DFT results

MnNb₂O₆ [P4₂/mnm, #136]
functional: PBEsol
magnetic moment per atom: 0.6 Bohr magnetons per atom

Mn3Pt [P-4m2], -1.6% uniaxial strain along [100]
functional: PBEsol
magnetic moment per atom: 0.0 Bohr magnetons per atom